First-principles data

## hydroxylated ZrO₂(1̄11) in the monoclinic phase, with 4.5 bridging OH/nm², reaction O-[C5H13O2Si]* + MoO2Cl2 → O-MoO2Cl* + [C5H13O2Si]Cl* at a full inhibitor layer of trimethoxy(propyl)silane (bound by Si(nPr)(OMe)3 + H* → SiC5H13O2* + CH4O; 2.3 per nm²), less one molecule per cell,, supercell area 1.33 nm², p_gas = 10 Pa
transition-state theory on rev-vdW-DF2//r²SCAN+rVV10 results
remark: not checked against measurements; the product can fall back, so it assumes a further step that takes 1 s; with estimated vibrations
log10 of the net rate per site in s⁻¹ at 250 °C, for this reaction in the absence of competing ones: -9.5
log10 of the net rate per site in s⁻¹ at 400 °C, for this reaction in the absence of competing ones: -7.5
log10 of the net rate per site in s⁻¹ at 550 °C, for this reaction in the absence of competing ones: -8.3

## a-In-Zn-O (cation ratio In:Zn = 1:5), In atom (bonded to 5 O; 2.32 Å from the defect) at an O vacancy (charge +2; the missing O was bonded to 3 In; nearest metals In at 2.1 Å, In at 2.3 Å, In at 2.9 Å, Zn at 2.9 Å and Zn at 3.1 Å)
r2SCAN meta-GGA results
remark: such values missed their lab check, which had only other elements; a learned potential made the glass; includes a lasting rearrangement of the glass
¹¹⁵In nuclear quadrupole coupling constant (C_Q): -238 MHz
quadrupole asymmetry parameter η: 0.66

## monoclinic HfO₂(1̄11) hydroxylated to 2.3 bridged and 2.3 terminal OH groups/nm², surface O atom (bonded to 2 Hf, and to Hf of the adsorbate; 0.6 Å below the adsorbate-free surface's top heavy atom) beside the adsorbed product of the step O-H* + HfI4 → O-HfI3* + HI, θ = 0.76 nm⁻²
PBEsol ΔSCF on r²SCAN+rVV10 geometries results
remark: its lab check passed, but had no case like this; the product may have lower forms
O 1s core-level binding energy (CLBE, from the surface's pre-adsorption vacuum level, aligned to one measured peak): 535.51 eV
ΔBE(O 1s) vs. the substrate peak: 0.16 eV

## Ru(CH₃)Cl(CO)₃* on Ru(0001)
r²SCAN+rVV10//rev-vdW-DF2 results
remark: the same calculation in rev-vdW-DF2 missed its lab check
formation energy (reference states: Ru(s), CH₄(g), H₂O(g), HCl(g), H₂(g)): 3.15 eV

## tungsten oxide (WO₃) (P2₁/c), Hf(W) defect
HSE06 hybrid DFT results
remark: this charge state isn't settled
nearest-neighbor Hf-O distance (charge state +2): 1.91 Å
magnitude of the Hf displacement from its lattice site for defect charge +2: 0.62 Å
nearest-neighbor Hf-O distance (charge state +1): 1.93 Å
magnitude of the Hf displacement from its lattice site for defect charge +1: 0.48 Å
nearest-neighbor Hf-O distance (charge state -2): 1.94 Å
magnitude of the Hf displacement from its lattice site for defect charge -2: 0.07 Å

## MoS₂ (2H, freestanding monolayer, 2% biaxial tension) with N in place of one S atom
rev-vdW-DF2 results
remark: such values missed their lab check
transition level ε(0/+) measured from the VBM: -0.11 eV
donor ionization energy (0/+): 1.42 eV
vacuum-aligned ε(+1/0): -6.17 eV
acceptor ionization energy (-/0): 0.78 eV
transition level ε(-/0) measured down from the CBM: 0.53 eV
vacuum-aligned ε(0/-1): -5.27 eV

## InGaZnO₄ in a low-density amorphous state at 4.75 g/cm³, O atom (bonded to 2 In and 2 Zn at 1.99 to 2.31 Å), quenched, defect-free, sample ID 3
LAK on r²SCAN geometries results
remark: such values missed their lab check; a learned potential made the glass
nuclear quadrupole coupling constant C_Q of ¹⁷O: 2.24 MHz

## Ir on Zr's site in amorphous Zr41Si11N48, mean over sites
PBEsol on r²SCAN geometries results
remark: not checked against measurements; a learned potential made the glass; some hops don't start from their lowest state; some hops differ from the host atom's; only 2 sites gave a value; sites were chosen for an easy hop of the host's atom
binding energy of the solute–V_Zr pair at neighbouring sites (positive = bound): 0.28 eV